HSE12s run on Ag4SiO4 (P42/n), (001) surface, 7.0 Å film finished: ionization potential (IP) = 7.13 eV
r2SCAN+rVV10 run on LaNiRhSn2 (P4/nmm), neutral Rh-on-Ni antisite, 30-atom cell finished: DOS near E_F (about ±0.4 eV) = 0.519 states/eV per atom